Calculated properties

At the MACE-MPA-0 (machine-learned potential) level, Zr₅Hg [No. 123] shows an E_f of -0.06 eV atom⁻¹.

At the DFT-r2SCAN level, wurtzite BeTe shows an E_f of -0.46 eV atom⁻¹.